First-principles data

BEEF-vdW gives Dy4GaSbS9 (Aea2) a formation energy per atom of -1.59 eV/atom. RPBE predicts that cubic GaV4S8 has a formation energy per atom of -0.85 eV/atom. HSEsol predicts that In(OH)3 (R-3) has a formation energy per atom of -1.37 eV/atom. As measured, In(OH)3 (Im-3) has a formation enthalpy of -895 kJ/mol, or -1.33 eV/atom (298 K). revTPSS predicts that K2AgVS4 (Fddd) has a formation energy per atom of -0.94 eV/atom.